With GGA-PBEsol, we obtain for Gd2S2Te [P-3m1] a net magnetization of 2.80 μB/atom. Calculations on Zn3Mn3Se2Te4 [P3m1] with vdW-DF yield a net magnetization of 1.23 μB/atom. With HSE, we obtain for Hf2TiVO8 [C2/m] a net magnetization of 0.08 μB/atom. With HSE, we obtain for Fe2Ir3 [C2/m] (spins up-up-down) a net magnetization of 0.51 μB/atom.